| formula | space group | system | theory | remark | substitution energy E<sub>sub</sub> [eV] |
|---|---|---|---|---|---|
| Nb<sub>4</sub>Co<sub>4</sub>Sn<sub>3</sub>Pb | P-43m | As dopant on a Sn site, 1 in 6 | DFT (PBE) | doubtful: it includes the strain energy of another functional's geometry | -0.19 |